First-principles data

Compound & Symmetry & Functional & Remark & Result \\
\hline
ScW3B4 & #25 & DFT-r2SCAN & metallic, and in good metals electrons carry most of the heat & B/G 1.33; longitudinal speed of sound 6.70 km/s; transverse wave speed c_T 4.10 km/s; average sound speed v_avg 4.53 km/s; θ_D 610 K; minimum lattice thermal conductivity 1.7 W/(m K) \\
Ta2RuPtSn2 & #122 & DFT-r2SCAN & - & valence-band separation E_v1 − E_v2 0.00 eV \\
Na2PdAuIn4 & #38 & DFT-r2SCAN & - & unscreened intraband plasma energy 4.86 eV; lowest of the three principal unscreened plasma energies 3.97 eV; lowest plasmon energy 10.78 eV; plasmonic figure of merit −ε′/ε″ at 633 nm 0.53; solar-weighted absorptance of an optically thick sample 33 %; luminous transmittance of a 10 nm thick film 25 % \\
Ra2AmWO6 & #225 & r²SCAN+U & - & reflectance at a wavelength of 450 nm 10 %; reflectance at a wavelength of 550 nm 5 %; reflectance at a wavelength of 633 nm 1 %; reflectance at a wavelength of 650 nm 0.0 % \\
Sc2RuZn & #123 & DFT-r2SCAN & - & enthalpy of formation -0.56 eV per atom \\
Sm3ReO8 & #14 & DFT-r2SCAN & - & valence-band separation E_v1 − E_v2 0.00 eV \\
CaPtGaSn & Amm2 & DFT-r2SCAN & - & C11 111 GPa; C12 86.8 GPa; C13 33.9 GPa; C22 153 GPa; C23 52.3 GPa; C33 108 GPa \\
LaAgBiO & #129 & DFT-r2SCAN & - & zz component of the Bi electric-field-gradient tensor in its principal axis system -38.9 ×10²¹ V/m²; EFG asymmetry parameter η at the Bi site 0.00; magnitude of the Bi quadrupole coupling constant 397 MHz; frequency of the uppermost Bi NQR line 66.1 MHz; zz component of the O electric-field-gradient tensor in its principal axis system 0.36 ×10²¹ V/m²; EFG asymmetry parameter η at the O site 0.00 \\
FeRh6Zn & P4/mmm & DFT-r2SCAN & - & DOS at the Fermi level 0.93 per eV per atom \\
YIrP & #109 & DFT-r2SCAN & - & minimum Ir–P interatomic distance 2.33 angstrom; minimum Y–P interatomic distance 3.01 angstrom \\
CuZn2 & #12 & DFT-r2SCAN & - & zz component of the Cu electric-field-gradient tensor in its principal axis system 0.99 ×10²¹ V/m²; EFG asymmetry parameter η at the Cu site 0.80; magnitude of the Cu quadrupole coupling constant 5.28 MHz; frequency of the uppermost Cu NQR line 2.91 MHz \\
Ti6Co5Pd & #71 & DFT-r2SCAN & - & ρλ along the worst axis 13.5 ×10⁻¹⁶ Ω m²; degree of transport spin polarisation 38 % \\